compound & case & method & remark & ΔEB(B 1s) w.r.t. perfect bulk (initial-state approx., 1 atom, 1.0 Å from defect center) [eV] & initial-state chemical shift of the B 1s binding energy with respect to the defect-free host, averaged over 2 atoms located 2.0 Å from the center of the defect [eV] & initial-state chemical shift of the B 1s binding energy with respect to the defect-free host, averaged over 2 atoms located 2.2 Å from the center of the defect [eV] & ΔEB(B 1s) w.r.t. perfect bulk (initial-state approx., 1 atom, 2.7 Å from defect center) [eV] & ΔEB(B 1s) w.r.t. perfect bulk (initial-state approx., 1 atom, 2.9 Å from defect center) [eV] \\
\hline
c-boron nitride & substitutional C on the N site adjacent to substitutional S on the N site (C_N–S_N), q = 0 & DFT (r2SCAN) & such values missed their lab check, which had only other elements & -1.13 & -1.13 & 0.08 & -1.26 & 0.11 \\